DFT-r2SCAN run on Ca2Pt3Sn5(102) slab (Pnma, no. 62) finished: work function = 3.59 eV
DFT-r2SCAN run on C15 SrPd2(331) slab finished: work function = 2.94 eV
DFT-r2SCAN run on Hf5Te(201) slab (C2/m, no. 12) finished: work function = 3.63 eV
DFT-r2SCAN run on NaCl-type LaBi(001) slab finished: work function = 3.77 eV
r²SCAN+rVV10 run on Dy3Sb2Se(103) slab (Immm, no. 71) finished: work function = 3.37 eV
DFT-r2SCAN run on Zr2InN(10-10) slab (P63/mmc, no. 194) finished: work function = 3.68 eV
r²SCAN+rVV10 run on YbB12(331) slab (Fm-3m, no. 225) finished: work function = 4.12 eV; vs measured: YbB12 (phase not stated): work function 4.2 eV (compact sample, effective value at 1900 K, thermionic emission)
RPBE run on In5Bi3(114) slab (I4/mcm, no. 140) finished: work function = 3.91 eV
DFT-PBEsol run on Y2ScS3(10-12) slab (P-3m1, no. 164) finished: work function = 2.64 eV
DFT-r2SCAN run on SmFe4Co (P-6m2), (11-21) surface finished: work function = 3.76 eV
DFT-r2SCAN run on Ti6O(10-10) slab (P-31m, no. 162) finished: work function = 3.23 eV
r²SCAN+rVV10 run on Hf3CuO(023) slab (Cmcm, no. 63) finished: work function = 4.00 eV
DFT-r2SCAN run on Ti3Si (P42/n), (130) surface finished: work function = 3.89 eV
DFT-r2SCAN run on K2Ag4In3(203) slab (C2/m, no. 12) finished: work function = 3.35 eV
r²SCAN+rVV10 run on Hf2N(211) slab (P42/mnm, no. 136) finished: work function = 3.46 eV
DFT-r2SCAN run on Nb5V2(107) slab (I4/mmm, no. 139) finished: work function = 4.49 eV